crystal  functional  remark  result
rutile IrO<sub>2</sub>(100)/rock-salt ThP(100), fit 2  r2SCAN+rVV10  -  W<sub>sep</sub> 3.94 J/m²; d<sub>min</sub> (film–substrate) 2.15 angstrom; ΔΦ (IrO<sub>2</sub> relative to ThP) 3.32 eV
β-In<sub>2</sub>S<sub>3</sub>(001)/tetragonal Ga<sub>2</sub>AsP(001) [zincblende (100)]  r2SCAN+rVV10  -  W<sub>sep</sub> 1.50 J/m²; d<sub>min</sub> (film–substrate) 2.28 angstrom; interface dipole potential step ΔV 1.03 eV
Ni(001)/scheelite-structured CaWO<sub>4</sub>(001) interface  r2SCAN+rVV10  this method failed a lab check: a work of adhesion's change between two substrates  W<sub>sep</sub> 1.21 J/m²; work of adhesion (capped at twice the metal surface energy) 1.21 J/m²; wetting angle θ 126 °
monoclinic CuAl(10-1)/orthorhombic Sr<sub>2</sub>Si(010)  r2SCAN+rVV10  this method failed a lab check: work of separation  W<sub>sep</sub> 2.11 J/m²
tetragonal SnO<sub>2</sub>(100)/tetragonal AlInP<sub>2</sub>(112) [zincblende (110)]  r2SCAN+rVV10  -  W<sub>sep</sub> 1.43 J/m²; d<sub>min</sub> (film–substrate) 1.68 angstrom; interface dipole potential step ΔV 0.437 eV
R-3c Al2O3(01-12) on Pnma GeSe(100)  r2SCAN+rVV10  -  W<sub>sep</sub> 0.485 J/m²; d<sub>min</sub> (film–substrate) 2.68 angstrom; interface dipole potential step ΔV -0.175 eV
cubic Li<sub>2</sub>S(111)/cubic GaP(111)B, fit 2  r2SCAN+rVV10  -  W<sub>sep</sub> 0.879 J/m²; d<sub>min</sub> (film–substrate) 2.35 angstrom; interface dipole potential step ΔV -2.52 eV